Calculated properties

crystal & system & method & remark & result \\
\hline
amorphous Ta2O5 with 4.7 OH groups/nm² & N atom (in C6H18N3Zr; bonded to 2 C and Zr; accepting an H bond from O; one of 3 alike) of the adsorbed product of the step O-H* + Zr(NMe2)4 → O-Zr(NMe2)3* + HNMe2, surface coverage 0.79 nm⁻² & PBEsol ΔSCF on r²SCAN+rVV10 geometries & its lab check passed, but had no case like this; one small patch, and a learned potential made the glass; the surface is metastable, as it has a lower form; the product may have lower forms & core-level N 1s binding energy (from the vacuum level of the adsorbate-free surface, calibrated to one measured line) 402.72 eV \\
amorphous phase of In-Ga-Zn-O with 5:1:3 cation stoichiometry & O atom (neighbours Ga at 1.81 Å (which has 4 O), In at 2.10 Å (6 O), In at 2.27 Å (5 O); 3.37 Å from the defect) at an O vacancy (charge 0; the missing O was bonded to 4 In; nearest metals In at 1.8 Å, In at 1.9 Å, In at 1.9 Å, In at 3.6 Å and In at 3.7 Å) & r²SCAN & not checked against measurements; a learned potential made the glass; with the core hole its sign may differ & initial-state O 1s binding-energy shift (relative to its element's mean in the defect-free film) -0.49 eV; initial-state O 1s binding-energy shift (relative to the same atom without the defect) -0.66 eV \\
AlH/NiAl(100) (Al-terminated) & - & r²SCAN+rVV10//rev-vdW-DF2 & the same calculation in rev-vdW-DF2 missed its lab check & formation energy (against Al(s) and H2(g)) -0.74 eV \\
(101)-oriented α-cristobalite SiO2 with a single-silanol surface concentration of 4.9 × 10¹⁴ cm⁻² & O atom (in C13H17O4Zr; bonded to C and Zr; accepting 2 H bonds from O) of the adsorbed product of the step O-Zr(MeCp)2(OMe)* + O3 → O-Zr(MeCp)(OMe)(MeCpO3)* (earlier: Zr(MeCp)2Me(OMe) binds at O-H and loses Me as CH4), surface coverage 0.61 nm⁻² & HSE06 ΔSCF on r²SCAN+rVV10 geometries & its lab check passed, but had no case like this; the product may have lower forms & core-level O 1s binding energy (from the vacuum level of the adsorbate-free surface, calibrated to one measured line) 537.73 eV; core-level O 1s binding-energy shift (relative to the substrate's own line) -0.22 eV \\
monoclinic zirconia & Ti_Zr–Sr_Zr complex, q = -2 & r²SCAN & such values missed their lab check & initial-state O 1s binding-energy shift from the perfect crystal (one atom 4.3 Å from the defect's centre) -0.72 eV \\
otherwise H-covered Si(110) & band of the bend of SiH bonded to three Si (the lower in wavenumber of 2 such; 2 modes per cell) at the reacting site after the step Ge2H6(g) → GeH3* + GeH3* (at two bonded surface atoms (bare Si and bare Ge)), 1.3 nm² cell & r²SCAN+rVV10 & the product may have lower forms & harmonic wavenumber of the band's lowest mode 607 cm-1; harmonic wavenumber of the band's highest mode 613 cm-1 \\
gas-phase reaction between WO2Cl2 and GeH2 yielding the insertion product WO2(GeH2Cl)Cl & - & CCSD(T)//ωB97X-D3(BJ) & the same calculation in ωB97M-V missed its lab check on activation energies; its basis overbinds saddles with such heavy atoms, so the barrier is probably too low & transition-state enthalpy at 298 K (relative to the separated reactants, singlet path, step 2 of 2) -129.4 kJ/mol \\
amorphous Ga2O3 & Ga atom (bonded to 4 O; 3.77 Å from the defect) at interstitial H (charge -1; as a hydroxyl; nearest metals Ga at 2.4 Å, Ga at 2.4 Å, Ga at 2.5 Å, Ga at 3.0 Å and Ga at 3.2 Å) & HSE06 on r²SCAN geometries & such values missed their lab check; a learned potential made the glass; metals trap two of the electrons; the sign means little, as η is near 1 & quadrupole coupling C_Q of ⁷¹Ga -9.7 MHz \\
amorphous InGaO_x (In/Ga = 1/2) & O atom (bonded to 1 In and 2 Ga; 2.61 Å from the defect) at interstitial H (charge -1; as H on metal; nearest metals Ga at 1.7 Å, In at 2.1 Å, Ga at 2.5 Å, Ga at 3.1 Å and Ga at 3.4 Å) & HSE06 on r²SCAN geometries & such values missed their lab check; a learned potential made the glass; usually not the lowest form at this charge & quadrupole coupling C_Q of ¹⁷O 5.38 MHz \\
the aqueous cleavage of the Si-N bond of Si(NH2)3-NHSiH3 (a cluster model of silicon nitride) by HF with H3PO4 & 3 further explicit waters, etchant at 1 mol/L, its parts already together, associative path & PBE0-D3(BJ)/SMD//B3LYP-D4 & this method missed its lab check; the change with temperature is unreliable; probably overstates the barrier, as another protonated group would leave first; a deeper minimum may come first, from which it would be higher; ωB97M-V's Si-N barriers are far below those from measured etch rates & log10 of the Eyring rate per bond in s⁻¹ (80 °C, 1 mol/L of preassociated etchant) 6.0; log10 of the Eyring rate per bond in s⁻¹ (160 °C, 1 mol/L of preassociated etchant) 7.3 \\
H/AlN(0001), with the reaction site excluded from the H coverage & reaction AlCH3(g) + NH2* → NH(AlH(CH3))* (insertion in a surface bond) at a surface Al atom, 0.75 ML H coverage, H on an adjacent Al, 1.00 nm² surface cell & r²SCAN+rVV10 & not checked against measurements; a lower path may exist; the path was followed in a higher electronic state; the surface has already gained unpaired spins; the surface rearranged as it relaxed & activation barrier (from the adsorbed state) 0.86 eV \\
amorphous SiO2 on amorphous InGaZnO4 & O atom (bonded to 1 Si at 1.68 Å and 2 In at 2.11 to 2.29 Å; 2.8 Å from the defect's centre; 0.3 Å into the amorphous SiO2 from the interface) at an O vacancy with added Cl (charge +1; 1.5 Å into the amorphous InGaZnO4 from the interface) in a stack & HSE06 ΔSCF & atoms' shifts narrowly missed their lab check; one small model of the interface & core-level O 1s binding-energy shift (relative to the same atom without the defect) 0.76 eV \\